Calculated properties

HgSe [P3221] / PBEsol / theoretical band-gap energy: 0.88 eV; vs lab value: HgSe (F-43m): band gap = 0.0 eV (zero-gap material)